Calculated properties

AuPdSc2 in Fm-3m by LDA (VWN) → DOS near EF (about ±0.2 eV) 0.818 states/eV per atom, Fermi velocity averaged over the Fermi surface 4.995 10⁵ m/s
delta-Al3Pd2, at 1.5 GPa by PBEsol → DOS near EF (about ±0.2 eV) 0.232 states/eV per atom
InTm2 in P6_3/mmc, at 3 GPa by PBEsol (remark: doubtful) → DOS near EF (about ±0.2 eV) 5.929 states/eV per atom
Sn3SiGe4 in Cm, at 0.5 GPa by LDA → DOS near EF (about ±0.2 eV) 0.072 states/eV per atom